DFT results

bare TiN(100), tricarbonyl(trimethylenemethane)ruthenium adsorbed on a full inhibitor layer of p-toluidine (bound by toluidine → C7H8N* + ½ H2; 5.6 per nm²), 1.78 nm² cell, gas at 10 Pa by transition-state theory on r2SCAN+rVV10 (remark: not checked against measurements; its electronic state is in doubt; with estimated vibrations) -> log10(equilibrium coverage) of the molecularly adsorbed species at 250 °C, as a fraction of sites and with reactions neglected -10.9